First-principles data

IrP2(0 1 0) (P2_1/c), 14.5 Å thin film / PET-OMAD-S (machine-learned potential) / surface energy σ 1.92 J m-2
ZrNiSi(0 0 1) (P4/nmm), 12.7 Å thin film / r2SCAN+rVV10 / surface energy σ 2.03 J m-2
V3Mo2Cr4(10-10) (P-3m1), 10.8 Å thin film / N12 (remark: doubtful: it includes the strain energy of another functional's geometry) / surface energy σ 3.49 J m-2
La4RhIn(0 0 1) (C2/c), 5.6 Å thin film / DFT-HSE06 (remark: doubtful: it includes the strain energy of another functional's geometry) / surface energy σ 0.76 J m-2
ScVO4(0 1 0) (P2/c), 15.6 Å thin film / DFT-HSE06 / surface energy σ 0.10 J m-2
TaNiCu(11-20) (P-6m2), 6.2 Å thin film / EAM (force field) / surface energy σ 1.73 J m-2
Ir3Cu4Al3 (P2/m), (100) surface, 16.9 Å film / r2SCAN+SOC (remark: doubtful: it includes the strain energy of another functional's geometry) / surface energy σ 1.94 J m-2
LaRhSi2(0 0 1) (Cmcm), 8.4 Å thin film / SOGGA (remark: doubtful: it includes the strain energy of another functional's geometry) / surface energy σ 1.54 J m-2
Ti4GaS8 (F-43m), (001) surface, 4.9 Å film / DFT (LDA) (remark: doubtful: it includes the strain energy of another functional's geometry) / surface energy σ 0.59 J m-2
UBC(1 0 0) (Cmcm), 9.0 Å thin film / PBEsol+SOC (remark: doubtful: it includes the strain energy of another functional's geometry) / surface energy σ 2.94 J m-2
W2RuSe4 (P-1), (010) surface, 13.2 Å film / DFT-PBEsol / surface energy σ 0.40 J m-2
BaSr2Cu(11-20) (R-3m), 4.3 Å thin film / DFT-r2SCAN / surface energy σ 0.47 J m-2
Sc2Pd2Sn(0001) (R-3m), 9.8 Å thin film / r2SCAN+SOC / surface energy σ 1.36 J m-2
V4CrMn (P4/mmm), (110) surface, 4.1 Å film / DFT-PBEsol / surface energy σ 3.14 J m-2
Pb3CdS4(1 0 0) (Imm2), 4.1 Å thin film / HSE12+SOC (remark: doubtful: it includes the strain energy of another functional's geometry) / surface energy σ 0.11 J m-2
Ag3Cu(11-20) (P-6m2), 7.0 Å thin film / PET-OMAD-S (machine-learned potential) (remark: doubtful: the cells may differ in a second way, such as a distortion that only some of them made, so their differences needn't come from the stated change) / surface energy σ 1.18 J m-2
MgTi3O6(11-20) (R-3), 7.7 Å thin film / DFT (LDA) (remark: doubtful: it includes the strain energy of another functional's geometry) / surface energy σ 1.57 J m-2
ScAgGe(11-20) (P-6m2), 8.6 Å thin film / optPBE-vdW (remark: doubtful: it includes the strain energy of another functional's geometry) / surface energy σ 1.22 J m-2
YCoSn(1 0 0) (Pnma), 14.4 Å thin film / DFT-PBEsol / surface energy σ 1.53 J m-2
SrRhZn (P4/nmm), (100) surface, 6.7 Å film / r2SCAN+rVV10+SOC / surface energy σ 1.05 J m-2
CaBi(1 1 0) (P4/mmm), 13.1 Å thin film / BEEF-vdW / surface energy σ 0.46 J m-2
Pd7AlGe2(1 0 0) (I4/mmm), 8.0 Å thin film / DFT-PBEsol / surface energy σ 1.50 J m-2
CoNiCu4(0 1 0) (Cm), 3.7 Å thin film / DFT (LDA) (remark: doubtful: it includes the strain energy of another functional's geometry) / surface energy σ 2.80 J m-2
RbH2OF (Pnma), (010) surface, 4.1 Å film / BLYP (remark: doubtful: it includes the strain energy of another functional's geometry) / surface energy σ 0.14 J m-2